Simulation summary

formula & space group & theory & result \\
\hline
hexagonal NaSrAs & P-62m & r2SCAN+rVV10 & nearest neighbours (Na–As) 2.96 Å; nearest neighbours (Sr–As) 3.24 Å \\
natrite (soda ash) & - & r²SCAN & nearest neighbours (C–O) 1.29 Å; nearest neighbours (Na–O) 2.28 Å \\
orthorhombic CdSiN2 & Pna2_1 & r²SCAN & nearest neighbours (Si–N) 1.74 Å; nearest neighbours (Cd–N) 2.26 Å \\
rhombohedral tantalum(IV) sulfide & R-3m & r2SCAN+rVV10 & nearest neighbours (Ta–S) 2.47 Å \\
NdCrO4 & I41/amd & r2SCAN+U & nearest neighbours (Cr–O) 1.70 Å; nearest neighbours (Nd–O) 2.42 Å \\
trigonal KNaTeO3·3H2O & P31c & r²SCAN & nearest neighbours (H–O) 0.98 Å; nearest neighbours (Te–O) 1.87 Å; nearest neighbours (Na–O) 2.37 Å; nearest neighbours (K–O) 2.84 Å \\
monoclinic K3NaMo2O8 & C2/c & r²SCAN & nearest neighbours (Mo–O) 1.76 Å; nearest neighbours (Na–O) 2.38 Å; nearest neighbours (K–O) 2.57 Å \\
potassium dawsonite (KAl(CO3)(OH)2) & - & r²SCAN & nearest neighbours (H–O) 0.97 Å; nearest neighbours (C–O) 1.27 Å; nearest neighbours (Al–O) 1.89 Å; nearest neighbours (K–O) 2.77 Å \\
monoclinic NiTeO4 & P2_1/c & r2SCAN+U & nearest neighbours (Te–O) 1.86 Å; nearest neighbours (Ni–O) 2.04 Å \\
monoclinic CaVOSe2 & C2/m & r²SCAN & nearest neighbours (V–O) 1.80 Å; nearest neighbours (Ca–O) 2.33 Å; nearest neighbours (V–Se) 2.49 Å \\
triclinic Sm3(BO3)S3 & P-1 & r²SCAN & nearest neighbours (B–O) 1.37 Å; nearest neighbours (Sm–O) 2.30 Å; nearest neighbours (Sm–S) 2.80 Å \\
MnGa2Se4 & I-42m & r²SCAN & nearest neighbours (Ga–Se) 2.43 Å; nearest neighbours (Mn–Se) 2.53 Å \\
HfMoP & P-62m & r²SCAN & nearest neighbours (Mo–P) 2.44 Å; nearest neighbours (Hf–P) 2.71 Å \\
hexagonal BaSnGe3O9 & P-6c2 & r²SCAN & nearest neighbours (Ge–O) 1.73 Å; nearest neighbours (Sn–O) 2.05 Å; nearest neighbours (Ba–O) 2.80 Å \\
Sr-celsian (strontium aluminosilicate) & C2/c & r²SCAN & nearest neighbours (Si–O) 1.61 Å; nearest neighbours (Al–O) 1.73 Å; nearest neighbours (Sr–O) 2.45 Å \\
orthorhombic NiCrTiS4 & Imma & r²SCAN & nearest neighbours (Ni–S) 2.21 Å; nearest neighbours (Cr–S) 2.40 Å; nearest neighbours (Ti–S) 2.43 Å \\
Tb2OS2 & P21/c & r²SCAN & nearest neighbours (Tb–O) 2.26 Å; nearest neighbours (Tb–S) 2.75 Å \\
tetragonal Rh2TeO6 & P4_2/mnm & r²SCAN & nearest neighbours (Te–O) 1.96 Å; nearest neighbours (Rh–O) 2.01 Å \\
monoclinic Ni(NO3)2·2H2O & P2_1/c & r2SCAN+U+rVV10 & nearest neighbours (H–O) 0.97 Å; nearest neighbours (N–O) 1.22 Å; nearest neighbours (Ni–O) 2.02 Å \\
tetragonal Cu3FeS4 & I-42m & r²SCAN & nearest neighbours (Fe–S) 2.23 Å; nearest neighbours (Cu–S) 2.26 Å \\
Ti2Nb3Ru & P63/mmc & r²SCAN & nearest neighbours (Nb–Ru) 2.61 Å; nearest neighbours (Ti–Nb) 3.00 Å \\
MgNi4O8 & R-3m & r2SCAN+U & nearest neighbours (Ni–O) 1.87 Å; nearest neighbours (Mg–O) 2.03 Å \\
monoclinic Ba2GeSe2S2 & P2_1/m & r2SCAN+rVV10 & nearest neighbours (Ge–S) 2.21 Å; nearest neighbours (Ge–Se) 2.35 Å; nearest neighbours (Ba–S) 3.19 Å \\
tetragonal silver(I,III) oxide & P4_2/mmc & r²SCAN & nearest neighbours (Ag–O) 2.13 Å \\
(NH4)2NaGaF6 & Fm-3m & r²SCAN & nearest neighbours (N–H) 1.02 Å; nearest neighbours (Ga–F) 1.90 Å; nearest neighbours (Na–F) 2.34 Å \\
orthorhombic LiLa4NiO8 & Cmmm & r2SCAN+U & nearest neighbours (Ni–O) 1.84 Å; nearest neighbours (Li–O) 1.92 Å; nearest neighbours (La–O) 2.35 Å \\
monoclinic Sr2In2O5 & C2/m & r²SCAN & nearest neighbours (In–O) 2.13 Å; nearest neighbours (Sr–O) 2.45 Å \\
monoclinic RbAuI3 & C2/m & r2SCAN+rVV10 & nearest neighbours (Au–I) 2.61 Å; nearest neighbours (Rb–I) 3.68 Å \\
orthorhombic Cd2ZnSe3 & Imm2 & r2SCAN+rVV10 & nearest neighbours (Zn–Se) 2.44 Å; nearest neighbours (Cd–Se) 2.63 Å \\
orthorhombic K2NaInP2 & Ibam & r2SCAN+rVV10 & nearest neighbours (In–P) 2.63 Å; nearest neighbours (Na–P) 2.90 Å; nearest neighbours (K–P) 3.33 Å \\
K3Mn2F7 & I4/mmm & r2SCAN+U & nearest neighbours (Mn–F) 2.09 Å; nearest neighbours (K–F) 2.57 Å \\
rhombohedral Ba3V2Se8 & R-3m & r2SCAN+rVV10 & nearest neighbours (V–Se) 2.25 Å; nearest neighbours (Ba–Se) 3.15 Å \\